According to LDA, CaAl2Si2-type BaMg$_2$As$_2$ has a formation energy per atom of -1.0 eV atom⁻¹.